HSE gives MgSeO₄ (space group I4̄, tetragonal) (remark: doubtful: it includes the strain energy of another functional's geometry) a relative energy vs. the Cmcm polymorph of 23.51 meV/atom.

SCAN predicts that Al₄AgMg (space group C2/m, monoclinic) (+2.4% (001) biaxial strain, out-of-plane dimension fixed) has a N(E) within ~0.2 eV of EF of 0.364 states/eV per atom.

OFR2 gives WTaGe2Si2 (space group Amm2) a N(E) within ~0.2 eV of EF of 0.252 states/eV per atom.

HSE gives MoFe₅Ge₂ (space group P4̄m2, tetragonal) an average volume per atom of 13.7 Å³/atom.

r²SCAN gives LiCsGeF₆ (space group P312, trigonal) an average volume per atom of 16.7 Å³/atom.

GGA-PBEsol predicts that AlReGe (space group P4/nmm, tetragonal) has a c33 of 397.5 GPa, a c44 of 175.8 GPa, a Poisson's ratio (Hill) of 0.197, an aggregate compressional wave velocity VP of 6.115 km/s, an isotropic aggregate VS of 3.755 km/s and a Debye characteristic temperature from elastic data of 508.7 K.

MACE-MPA-0 (machine-learned potential) gives CsHO (space group Cmc2₁, orthorhombic) (under biaxial strain of -3% in the (001) plane) a lowest zone-center optical phonon frequency (negative if imaginary) of 52.35 1/cm.

r²SCAN predicts that ordered Sc₀.₈Al₀.₂N (space group Immm, orthorhombic) has an isotropic aggregate VS of 6.233 km/s and a Debye characteristic temperature from elastic data of 924.6 K.